Relaxed structures from a DFT study of W on Si's site near the interface of SiO2 on Si(001) (model 3)

They can include metastable forms and reference structures, such as a clean host or a free molecule. Learned potentials proposed many of the starting structures, and made any amorphous part.

A periodic cell (H6O69Si132W, charge -2, net moment 2 μB), relaxed in r2SCAN:
208
Lattice="10.8886 0 0 0 10.8886 0 0.5359 0.1607 30.0152" pbc="T T T"
O 8.298 2.717 0.192
O 2.822 8.242 0.154
Si 7.121 1.577 0.574
Si 1.651 7.183 0.64
Si 1.316 1.23 0.732
Si 4.291 4.389 0.742
Si 3.997 9.311 0.669
Si 9.413 3.767 0.791
Si 7.425 7.398 0.796
Si 9.091 9.138 0.755
Si 5.577 2.804 1.942
Si 2.847 0.013 2.005
Si 8.195 0.028 2.019
Si 8.309 5.519 1.954
Si 2.799 5.613 2.029
Si 5.569 8.204 2.03
Si 0.048 8.261 1.977
Si 0.058 2.639 2.129
Si 4.211 1.426 3.32
Si 1.467 4.123 3.334
Si 6.906 4.171 3.34
Si 9.694 6.804 3.371
Si 4.218 6.862 3.422
Si 1.432 9.592 3.374
Si 6.836 9.612 3.421
Si 9.587 1.301 3.454
Si 2.838 2.767 4.695
Si 8.252 2.771 4.712
Si 0.136 5.459 4.749
Si 2.821 8.231 4.725
Si 8.271 8.197 4.69
Si 5.516 0.086 4.768
Si 5.555 5.476 4.758
Si 0.093 10.889 4.795
Si 1.467 1.406 6.084
Si 6.908 1.425 6.107
Si 4.192 4.109 6.096
Si 9.638 4.098 6.087
Si 1.496 6.835 6.094
Si 6.922 6.853 6.095
Si 9.616 9.52 6.116
Si 4.161 9.588 6.107
Si 8.284 5.469 7.435
Si 5.543 8.217 7.442
Si 10.997 8.17 7.447
Si 8.267 10.921 7.449
Si 2.808 0.047 7.458
Si 10.994 2.744 7.454
Si 5.551 2.767 7.461
Si 2.846 5.476 7.459
Si 4.184 1.404 8.797
Si 9.634 1.379 8.828
Si 1.482 4.098 8.806
Si 6.93 4.116 8.814
Si 4.206 6.843 8.826
Si 9.653 6.805 8.806
Si 1.456 9.546 8.805
Si 6.897 9.573 8.817
Si 8.272 8.173 10.113
Si 5.526 0.062 10.15
Si 8.273 2.749 10.181
Si 2.853 2.752 10.164
Si 11.012 5.44 10.151
Si 5.582 5.474 10.165
Si 2.825 8.205 10.165
Si 10.996 10.893 10.169
Si 1.502 1.366 11.504
Si 6.862 1.415 11.54
Si 4.233 4.105 11.527
Si 9.664 4.098 11.535
Si 1.493 6.784 11.508
Si 6.952 6.828 11.523
Si 9.61 9.508 11.489
Si 4.173 9.603 11.514
Si 11.045 2.717 12.837
Si 10.95 8.098 12.805
Si 5.565 8.233 12.787
Si 8.204 10.856 12.788
Si 2.899 5.463 12.869
Si 8.31 5.461 12.896
Si 2.834 10.936 12.925
Si 5.546 2.787 12.965
Si 9.594 1.317 14.054
Si 1.419 9.442 14.107
Si 1.559 4.056 14.199
Si 4.273 6.901 14.182
Si 6.875 9.53 14.226
Si 6.962 4.162 14.322
Si 9.659 6.794 14.303
Si 4.186 1.418 14.358
Si 10.87 10.747 15.364
Si 8.368 2.677 15.508
Si 2.809 8.184 15.49
Si 11.097 5.389 15.557
Si 5.753 5.757 15.619
Si 8.253 8.192 15.602
Si 5.569 10.904 15.643
Si 3.035 2.978 15.73
O 1.052 0.851 16.122
Si 10.107 3.643 16.753
Si 4.209 4.629 16.839
Si 1.788 6.564 16.848
Si 7.253 1.143 16.891
Si 4.006 9.624 16.871
Si 9.386 9.75 16.873
Si 0.814 2.006 17.229
O 2.328 2.608 17.228
Si 6.915 7.119 17.214
O 3.008 5.613 17.404
O 8.336 10.904 17.416
H 3.11 10.546 17.624
O 4.992 3.999 18.129
H 9.728 4.021 18.128
O 6.718 1.969 18.201
O 1.072 7.215 18.162
O 9.975 8.991 18.214
Si 5.398 8.522 18.349
O 11.2 1.251 18.575
Si 6.295 3.387 18.85
O 7.551 4.423 18.837
O 9.561 6.42 18.901
Si 10.611 7.666 18.911
Si 7.986 5.987 19.072
O 6.019 9.792 19.219
O 4.805 7.491 19.501
Si 10.933 1.211 20.161
O 5.856 3.117 20.37
O 11.046 8.084 20.414
O 9.348 1.14 20.542
O 4.706 0.765 20.733
O 7.742 6.228 20.676
Si 5.683 10.369 20.701
O 0.714 10.726 20.728
O 0.687 2.555 20.759
O 3.283 2.915 21.013
Si 4.609 7.631 21.107
Si 4.753 2.31 21.225
Si 10.956 9.382 21.374
O 7.064 10.84 21.368
O 1.638 4.91 21.491
O 3.094 7.194 21.457
O 4.935 9.172 21.511
Si 1.829 3.288 21.625
O 9.379 9.652 21.642
Si 8.619 0.195 21.657
O 5.582 6.667 21.952
Si 7.053 6.031 22.135
Si 2.432 6.025 22.357
O 6.982 4.483 22.622
O 5.242 2.462 22.763
O 0.836 9.101 22.757
O 8.77 0.865 23.101
O 1.628 2.745 23.127
O 3.602 5.219 23.13
O 7.818 6.85 23.297
O 1.508 6.683 23.494
Si 6.238 3.425 23.616
H 2.045 3.189 23.875
Si 0.741 8.024 23.959
O 10.113 7.604 24.201
O 7.254 2.489 24.435
Si 8.153 1.149 24.571
O 5.389 4.269 24.707
Si 3.999 5.082 24.689
Si 8.667 7.097 24.651
O 7.287 10.74 25.031
O 2.772 4.21 25.304
O 1.364 8.649 25.292
O 4.159 6.529 25.371
O 9.442 1.446 25.492
O 8.786 5.715 25.498
O 8.039 8.248 25.576
O 5.532 8.792 25.75
H 2.848 10.604 25.885
Si 7.022 9.438 25.993
O 0.793 2.692 26.164
Si 4.618 7.652 26.461
Si 2.176 9.432 26.456
Si 2.036 3.607 26.618
Si 10.195 2.23 26.677
O 9.448 3.624 27.038
Si 9.004 5.18 27.018
O 3.287 8.384 27.032
O 3.116 2.693 27.385
O 7.414 1.656 27.497
O 1.603 4.861 27.528
O 7.184 9.855 27.529
O 5.28 4.208 27.572
O 5.438 6.867 27.618
O 1.138 9.925 27.596
O 10.181 6.082 27.717
O 7.63 5.377 27.834
O 10.43 1.174 27.892
Si 6.066 5.487 28.202
Si 4.357 3.096 28.343
W 6.586 0.554 28.524
Si 0.585 5.563 28.567
Si 11.048 10.736 28.604
O 5.098 1.788 28.834
O 9.92 9.719 29.179
O 1.403 6.729 29.332
H 7.651 7.371 29.377
O 5.388 10.135 29.492
O 10.911 4.456 29.592
H 2.425 2.214 29.691
O 3.803 3.892 29.653
O 5.876 5.446 29.822
O 0.944 0.276 29.947

A periodic cell (H6O69Si132W), relaxed in r2SCAN:
208
Lattice="10.8886 0 0 0 10.8886 0 0.5359 0.1607 30.0152" pbc="T T T"
O 8.316 2.668 0.217
O 2.874 8.225 0.15
Si 7.18 1.521 0.641
Si 1.69 7.162 0.612
Si 1.306 1.191 0.698
Si 4.331 4.288 0.711
Si 9.107 9.102 0.729
Si 4.02 9.294 0.725
Si 9.435 3.745 0.78
Si 7.436 7.366 0.777
Si 8.325 5.492 1.936
Si 0.077 8.231 1.946
Si 5.609 2.753 1.966
Si 2.817 5.539 1.968
Si 5.596 8.159 2.039
Si 2.837 10.884 2.004
Si 0.083 2.616 2.11
Si 8.24 10.845 2.052
Si 4.216 1.385 3.323
Si 1.483 4.095 3.318
Si 6.95 4.138 3.336
Si 9.712 6.783 3.347
Si 9.621 1.279 3.447
Si 4.224 6.797 3.384
Si 1.436 9.56 3.364
Si 6.846 9.57 3.435
Si 2.852 2.746 4.688
Si 8.281 2.737 4.712
Si 0.151 5.436 4.73
Si 5.565 5.433 4.739
Si 2.835 8.185 4.694
Si 8.294 8.163 4.687
Si 5.527 0.053 4.77
Si 0.112 10.859 4.793
Si 1.485 1.379 6.075
Si 6.923 1.399 6.1
Si 4.207 4.08 6.091
Si 9.66 4.077 6.077
Si 1.508 6.809 6.08
Si 6.936 6.816 6.075
Si 4.169 9.546 6.088
Si 9.631 9.496 6.111
Si 11.014 2.722 7.449
Si 8.297 5.442 7.428
Si 11.016 8.148 7.444
Si 5.557 8.184 7.43
Si 2.823 10.904 7.449
Si 8.282 10.898 7.447
Si 5.567 2.741 7.46
Si 2.859 5.454 7.453
Si 4.196 1.377 8.791
Si 9.649 1.361 8.823
Si 1.496 4.078 8.803
Si 6.942 4.097 8.812
Si 4.219 6.821 8.82
Si 9.664 6.785 8.797
Si 1.47 9.527 8.804
Si 6.907 9.547 8.804
Si 8.283 8.153 10.119
Si 2.866 2.732 10.171
Si 8.288 2.732 10.189
Si 11.023 5.424 10.157
Si 5.593 5.457 10.174
Si 2.841 8.187 10.173
Si 5.54 10.926 10.155
Si 11.012 10.879 10.177
Si 1.514 1.354 11.519
Si 6.874 1.396 11.542
Si 4.242 4.091 11.537
Si 9.675 4.086 11.546
Si 1.501 6.771 11.514
Si 6.96 6.814 11.533
Si 9.62 9.496 11.491
Si 4.189 9.585 11.526
Si 10.96 8.088 12.825
Si 5.579 8.22 12.817
Si 8.213 10.844 12.808
Si 11.058 2.708 12.865
Si 2.906 5.452 12.893
Si 8.321 5.452 12.92
Si 2.849 10.924 12.949
Si 5.561 2.774 12.983
Si 9.597 1.311 14.073
Si 1.43 9.432 14.127
Si 1.565 4.055 14.231
Si 4.281 6.889 14.207
Si 6.969 4.157 14.345
Si 9.669 6.79 14.326
Si 6.889 9.524 14.253
Si 4.202 1.411 14.381
Si 10.886 10.748 15.388
Si 8.378 2.675 15.538
Si 2.817 8.175 15.521
Si 11.105 5.391 15.594
Si 8.272 8.195 15.634
Si 5.765 5.755 15.653
Si 5.584 10.902 15.672
Si 3.048 2.972 15.764
O 1.071 0.876 16.102
Si 10.116 3.644 16.784
Si 7.266 1.145 16.928
Si 4.22 4.626 16.875
Si 1.796 6.563 16.893
Si 4.007 9.631 16.888
Si 9.408 9.756 16.908
Si 0.822 2.002 17.241
Si 6.926 7.13 17.241
O 2.338 2.601 17.256
O 3.017 5.608 17.433
O 8.349 10.904 17.439
H 3.103 10.561 17.622
O 6.742 1.98 18.23
O 5.01 3.998 18.154
H 9.732 4.018 18.157
O 1.083 7.216 18.203
O 9.993 8.995 18.241
Si 5.403 8.543 18.367
O 11.18 1.212 18.552
Si 6.317 3.4 18.881
O 7.567 4.442 18.861
O 9.569 6.431 18.936
Si 10.623 7.674 18.953
Si 7.994 6.006 19.106
O 6.017 9.824 19.221
O 4.809 7.513 19.511
Si 10.931 1.227 20.146
O 5.88 3.137 20.399
O 9.349 1.175 20.547
O 11.046 8.108 20.453
O 4.699 0.799 20.732
O 0.699 2.592 20.676
O 7.728 6.267 20.701
Si 5.676 10.404 20.702
O 0.716 10.757 20.738
O 3.289 2.965 20.991
Si 4.592 7.672 21.113
Si 4.747 2.342 21.228
O 1.623 4.953 21.426
O 3.067 7.254 21.444
Si 10.957 9.421 21.395
O 7.06 10.872 21.368
O 4.927 9.21 21.513
Si 1.818 3.332 21.566
Si 8.612 0.233 21.656
O 9.38 9.696 21.667
O 5.556 6.707 21.97
Si 7.028 6.08 22.155
Si 2.391 6.069 22.31
O 6.964 4.534 22.649
O 5.219 2.495 22.773
O 0.835 9.153 22.783
O 8.737 0.914 23.106
O 1.584 2.789 23.065
O 3.567 5.27 23.087
O 7.774 6.913 23.324
O 1.447 6.698 23.452
Si 6.2 3.474 23.619
H 2.004 3.231 23.811
Si 0.723 8.049 23.953
O 10.084 7.675 24.213
O 7.211 2.545 24.468
Si 8.107 1.203 24.558
Si 3.949 5.138 24.643
O 5.332 4.316 24.701
Si 8.645 7.16 24.66
O 7.21 10.81 25.039
O 2.71 4.278 25.251
O 4.112 6.579 25.347
O 1.366 8.622 25.302
O 9.354 1.456 25.545
O 8.768 5.783 25.514
O 8.02 8.319 25.605
O 5.496 8.832 25.776
H 2.797 10.623 25.904
Si 6.974 9.489 25.955
O 0.731 2.733 26.093
Si 1.96 3.662 26.54
Si 4.573 7.672 26.454
Si 2.141 9.435 26.462
Si 10.162 2.263 26.675
O 9.439 3.672 27.036
Si 8.987 5.223 27.019
O 3.268 8.413 27.061
O 3.039 2.737 27.304
O 5.267 4.208 27.509
O 1.555 4.893 27.49
O 7.122 9.964 27.519
O 5.404 6.871 27.598
O 1.091 9.905 27.605
O 7.634 1.7 27.817
O 7.601 5.385 27.826
O 10.14 6.124 27.757
O 10.468 1.219 27.892
Si 4.34 3.061 28.174
Si 6.039 5.492 28.165
O 5.053 1.61 28.323
W 6.552 0.567 28.529
Si 0.561 5.582 28.557
Si 11.017 10.748 28.596
O 9.835 9.772 29.159
O 1.418 6.728 29.314
H 7.635 7.343 29.364
H 2.382 2.126 29.603
O 3.966 3.594 29.649
O 10.917 4.452 29.579
O 5.434 10.208 29.592
O 5.829 5.411 29.78
O 0.897 0.227 29.971

A periodic cell (H6O69Si132W), relaxed in r2SCAN:
208
Lattice="10.8886 0 0 0 10.8886 0 0.5359 0.1607 30.0152" pbc="T T T"
O 2.805 8.144 0.195
O 8.31 2.741 0.309
Si 4.414 4.231 0.586
Si 1.618 7.077 0.627
Si 1.335 1.301 0.701
Si 3.971 9.177 0.747
Si 7.453 7.391 0.808
Si 9.131 9.128 0.753
Si 9.461 3.788 0.867
Si 7.195 1.721 0.97
Si 2.882 0.038 1.942
Si 2.803 5.417 1.877
Si 8.358 5.546 2.003
Si 0.082 8.239 1.984
Si 5.597 8.138 2.077
Si 8.267 10.867 2.103
Si 0.072 2.604 2.185
Si 5.644 2.952 2.158
Si 4.234 1.428 3.334
Si 1.494 4.08 3.349
Si 4.21 6.723 3.345
Si 1.486 9.591 3.342
Si 9.732 6.824 3.413
Si 9.628 1.273 3.523
Si 7.008 4.256 3.487
Si 6.854 9.576 3.458
Si 2.859 2.743 4.725
Si 2.856 8.171 4.663
Si 8.295 8.188 4.736
Si 5.54 0.078 4.779
Si 8.305 2.757 4.78
Si 0.177 5.448 4.757
Si 5.565 5.496 4.822
Si 0.156 10.86 4.819
Si 1.501 1.387 6.114
Si 6.929 1.411 6.134
Si 4.218 4.087 6.123
Si 9.691 4.095 6.122
Si 1.531 6.828 6.093
Si 6.939 6.865 6.141
Si 4.182 9.546 6.078
Si 9.655 9.513 6.138
Si 0.146 2.733 7.488
Si 5.574 2.75 7.493
Si 2.873 5.469 7.474
Si 8.306 5.458 7.457
Si 0.142 8.155 7.465
Si 5.563 8.225 7.473
Si 2.841 10.899 7.461
Si 8.301 10.915 7.472
Si 4.205 1.378 8.811
Si 1.514 4.094 8.83
Si 6.953 4.107 8.837
Si 4.229 6.838 8.844
Si 9.676 6.797 8.82
Si 1.482 9.535 8.823
Si 6.923 9.575 8.837
Si 9.661 1.376 8.851
Si 8.293 8.165 10.14
Si 5.552 0.057 10.182
Si 2.878 2.738 10.191
Si 8.298 2.744 10.213
Si 11.032 5.433 10.178
Si 5.603 5.47 10.193
Si 2.848 8.196 10.195
Si 11.024 10.888 10.197
Si 1.522 1.364 11.537
Si 1.508 6.781 11.532
Si 9.63 9.506 11.511
Si 4.198 9.596 11.542
Si 6.883 1.413 11.564
Si 4.253 4.101 11.555
Si 9.684 4.097 11.566
Si 6.969 6.825 11.552
Si 10.965 8.092 12.842
Si 5.584 8.229 12.832
Si 8.217 10.853 12.822
Si 11.062 2.716 12.881
Si 2.911 5.461 12.906
Si 8.328 5.462 12.938
Si 5.573 2.786 13.002
Si 2.857 10.932 12.964
Si 9.596 1.321 14.084
Si 1.437 9.436 14.136
Si 1.568 4.065 14.242
Si 4.282 6.901 14.219
Si 9.673 6.797 14.345
Si 6.893 9.532 14.265
Si 4.213 1.419 14.389
Si 6.977 4.167 14.362
Si 10.894 10.758 15.386
Si 2.817 8.183 15.538
Si 8.385 2.684 15.556
Si 11.108 5.396 15.611
Si 8.278 8.207 15.647
Si 5.769 5.769 15.657
Si 5.587 10.907 15.685
Si 3.062 2.985 15.758
O 1.094 0.903 16.054
Si 10.129 3.643 16.803
Si 7.27 1.149 16.935
Si 4.222 4.641 16.872
Si 1.795 6.571 16.91
Si 4.01 9.639 16.903
Si 9.42 9.769 16.916
Si 0.849 2.002 17.221
Si 6.923 7.138 17.245
O 2.361 2.604 17.251
O 3.019 5.617 17.441
O 8.357 10.912 17.446
H 3.106 10.568 17.638
O 5.011 4.004 18.144
O 6.734 1.975 18.238
H 9.752 4.007 18.182
O 1.08 7.214 18.225
O 9.997 8.999 18.246
Si 5.397 8.539 18.383
O 0.345 1.16 18.509
Si 6.308 3.397 18.879
O 7.563 4.434 18.862
O 9.557 6.434 18.944
Si 10.613 7.675 18.963
Si 7.982 6.002 19.096
O 6.022 9.816 19.234
O 4.791 7.519 19.53
Si 10.923 1.219 20.089
O 9.324 1.159 20.405
O 5.842 3.131 20.388
O 11.021 8.117 20.466
O 0.652 2.607 20.61
O 4.656 0.788 20.705
O 7.682 6.275 20.68
Si 5.66 10.413 20.704
O 0.693 10.771 20.746
O 3.238 2.955 20.962
Si 4.574 7.676 21.134
Si 4.697 2.333 21.198
O 1.587 4.965 21.369
Si 10.917 9.439 21.395
O 7.033 10.933 21.361
Si 1.764 3.341 21.518
O 3.048 7.261 21.47
O 4.93 9.214 21.528
Si 8.601 0.283 21.573
O 9.337 9.73 21.637
O 5.523 6.697 21.992
Si 7 6.07 22.139
Si 2.337 6.063 22.293
O 6.928 4.52 22.616
O 5.158 2.486 22.745
O 0.764 9.169 22.798
O 8.809 1.067 22.966
O 1.49 2.802 23.012
O 3.468 5.223 23.093
O 7.789 6.89 23.286
O 1.358 6.69 23.406
Si 6.152 3.462 23.578
H 1.928 3.202 23.772
Si 0.678 8.046 23.953
O 10.049 7.691 24.287
Si 8.091 1.197 24.402
O 7.173 2.527 24.406
Si 3.857 5.051 24.645
O 7.204 10.725 24.627
O 5.285 4.304 24.657
Si 8.597 7.155 24.657
O 2.665 4.119 25.247
O 5.38 8.627 25.188
O 1.379 8.603 25.279
O 3.894 6.47 25.395
O 9.255 1.391 25.512
O 8.703 5.776 25.511
O 7.905 8.33 25.542
Si 6.746 9.455 25.527
H 2.711 10.716 25.728
O 0.717 2.622 26.173
Si 4.537 7.688 26.239
Si 2.153 9.518 26.363
Si 10.096 2.195 26.634
Si 1.99 3.525 26.592
O 3.368 8.577 26.927
O 9.311 3.58 26.981
Si 8.923 5.162 26.995
O 6.377 10.096 26.968
O 3.132 2.639 27.326
O 5.071 4.47 27.353
O 5.502 7.046 27.394
O 5.675 1.894 27.5
O 1.573 4.759 27.542
O 1.123 9.986 27.529
O 10.133 5.998 27.716
O 7.542 5.354 27.81
O 10.284 1.152 27.867
Si 4.587 3.028 27.922
Si 5.971 5.636 28.048
W 6.067 0.291 28.427
Si 0.553 5.504 28.548
Si 11.038 10.772 28.559
O 9.961 9.729 29.192
O 1.369 6.692 29.291
H 7.686 7.311 29.395
O 4.48 3.235 29.53
O 5.451 9.793 29.493
O 10.911 4.424 29.62
O 5.695 5.542 29.66
O 0.988 0.396 29.838
O 6.752 1.258 29.834
H 2.439 2.434 29.779

A periodic cell (H6O69Si132W, charge -2), relaxed in r2SCAN:
208
Lattice="10.8886 0 0 0 10.8886 0 0.5359 0.1607 30.0152" pbc="T T T"
O 2.719 8.144 0.24
O 8.412 2.871 0.326
Si 1.304 1.239 0.744
Si 7.322 1.712 0.697
Si 1.553 7.099 0.72
Si 3.864 9.237 0.666
Si 4.285 4.356 0.773
Si 7.447 7.406 0.81
Si 9.096 9.133 0.767
Si 9.555 3.883 0.915
Si 5.613 2.809 1.944
Si 2.85 0.022 1.992
Si 8.254 0.027 2.045
Si 8.36 5.58 2.014
Si 5.573 8.25 1.967
Si 10.904 8.257 2.029
Si 2.782 5.564 2.055
Si 0.128 2.651 2.199
Si 4.239 1.419 3.316
Si 6.949 4.184 3.347
Si 1.506 4.113 3.417
Si 4.225 6.883 3.38
Si 1.442 9.594 3.377
Si 6.833 9.633 3.411
Si 9.622 1.313 3.489
Si 9.691 6.845 3.461
Si 2.885 2.755 4.718
Si 8.273 2.782 4.718
Si 5.568 5.498 4.725
Si 2.837 8.233 4.705
Si 8.255 8.234 4.706
Si 5.525 0.092 4.768
Si 0.151 5.464 4.777
Si 0.12 10.892 4.808
Si 1.496 1.404 6.095
Si 6.922 1.436 6.104
Si 4.225 4.126 6.092
Si 9.653 4.101 6.103
Si 1.519 6.846 6.097
Si 6.926 6.864 6.094
Si 9.622 9.537 6.123
Si 4.169 9.587 6.099
Si 8.281 0.048 7.443
Si 11.013 2.747 7.449
Si 2.867 5.481 7.447
Si 8.292 5.476 7.425
Si 5.547 8.221 7.434
Si 11.008 8.178 7.433
Si 2.826 0.041 7.456
Si 5.572 2.782 7.451
Si 4.199 1.414 8.783
Si 9.647 1.39 8.825
Si 1.499 4.105 8.796
Si 6.947 4.124 8.809
Si 4.215 6.85 8.822
Si 9.664 6.813 8.792
Si 1.466 9.548 8.799
Si 6.908 9.58 8.802
Si 5.538 0.07 10.134
Si 2.865 2.758 10.149
Si 11.023 5.446 10.134
Si 8.283 8.18 10.095
Si 8.287 2.759 10.171
Si 5.592 5.48 10.153
Si 2.831 8.208 10.154
Si 11.005 10.896 10.157
Si 1.513 1.372 11.489
Si 6.874 1.421 11.528
Si 4.243 4.11 11.514
Si 9.677 4.106 11.524
Si 1.501 6.788 11.498
Si 6.963 6.836 11.509
Si 9.619 9.512 11.476
Si 4.181 9.611 11.498
Si 11.055 2.723 12.822
Si 10.957 8.104 12.794
Si 5.573 8.239 12.771
Si 8.215 10.86 12.776
Si 2.907 5.465 12.857
Si 8.319 5.468 12.881
Si 2.843 10.941 12.911
Si 5.553 2.79 12.952
Si 9.605 1.321 14.041
Si 1.428 9.449 14.096
Si 1.568 4.058 14.188
Si 4.278 6.91 14.168
Si 6.881 9.535 14.214
Si 4.19 1.425 14.348
Si 6.97 4.167 14.306
Si 9.665 6.799 14.291
Si 10.874 10.748 15.353
Si 8.374 2.681 15.493
Si 11.104 5.393 15.542
Si 2.815 8.19 15.482
Si 5.756 5.76 15.604
Si 8.255 8.192 15.592
Si 5.577 10.91 15.63
Si 3.035 2.978 15.725
O 1.049 0.844 16.131
Si 10.108 3.651 16.739
Si 4.212 4.634 16.824
Si 1.792 6.566 16.836
Si 7.261 1.148 16.877
Si 4.015 9.631 16.862
Si 9.387 9.75 16.859
Si 0.809 2.01 17.224
O 2.325 2.609 17.226
Si 6.916 7.118 17.207
O 3.014 5.619 17.398
O 8.341 10.907 17.41
H 3.123 10.553 17.622
O 4.997 4.007 18.118
H 9.725 4.031 18.113
O 6.727 1.972 18.195
O 1.071 7.209 18.157
O 9.976 8.993 18.207
Si 5.404 8.526 18.34
O 11.191 1.263 18.579
Si 6.294 3.388 18.838
O 7.551 4.423 18.857
O 9.557 6.423 18.913
Si 10.61 7.667 18.897
Si 7.981 5.992 19.071
O 6.03 9.788 19.23
O 4.805 7.499 19.499
Si 10.911 1.219 20.158
O 5.838 3.112 20.357
O 11.046 8.087 20.406
O 9.325 1.152 20.551
O 4.678 0.76 20.718
O 7.735 6.235 20.684
Si 5.669 10.373 20.698
O 0.684 10.735 20.74
O 0.655 2.563 20.768
O 3.258 2.921 21.002
Si 4.602 7.637 21.099
Si 4.728 2.308 21.201
Si 10.925 9.38 21.361
O 7.033 10.87 21.395
O 1.61 4.92 21.489
O 3.084 7.202 21.451
O 4.927 9.176 21.518
Si 8.598 0.191 21.647
Si 1.806 3.297 21.617
O 9.34 9.641 21.608
O 5.566 6.669 21.957
Si 7.036 6.031 22.131
Si 2.414 6.035 22.343
O 6.963 4.48 22.621
O 5.215 2.455 22.744
O 0.771 9.1 22.766
O 8.782 0.822 23.118
O 1.614 2.756 23.124
O 3.581 5.208 23.106
O 7.787 6.837 23.318
O 1.509 6.699 23.498
Si 6.21 3.414 23.594
H 2.042 3.204 23.862
Si 0.71 8.022 23.964
O 10.095 7.559 24.23
O 7.224 2.467 24.419
Si 8.127 1.133 24.556
O 5.361 4.245 24.7
Si 3.979 5.073 24.66
Si 8.641 7.072 24.668
O 7.246 10.739 25.052
O 2.75 4.216 25.291
O 4.156 6.523 25.329
O 1.31 8.669 25.298
O 8.74 5.696 25.528
O 9.346 1.427 25.57
O 8.015 8.245 25.589
O 5.499 8.784 25.805
H 2.865 10.565 25.899
Si 6.987 9.425 25.979
O 0.739 2.74 26.159
Si 4.572 7.613 26.462
Si 2.152 9.415 26.467
Si 2.008 3.63 26.607
Si 10.173 2.226 26.702
Si 8.965 5.153 27.047
O 3.229 8.319 27.018
O 9.348 3.574 27.076
O 3.08 2.693 27.364
O 1.611 4.889 27.521
O 7.176 9.865 27.544
O 5.31 4.115 27.603
O 5.385 6.803 27.602
O 1.147 9.939 27.618
O 10.159 6.03 27.728
O 10.437 1.172 27.902
O 7.596 5.365 27.86
Si 6.033 5.447 28.221
Si 4.326 3.034 28.329
W 6.203 0.184 28.616
Si 0.585 5.565 28.577
Si 11.044 10.732 28.633
O 5.023 1.637 28.723
O 7.574 1.298 29.163
O 9.912 9.709 29.178
O 4.88 9.898 29.158
O 1.353 6.753 29.337
H 7.697 7.316 29.393
H 2.36 2.186 29.648
O 10.997 4.453 29.626
O 3.849 3.76 29.688
O 5.816 5.447 29.828
O 0.905 0.278 29.99
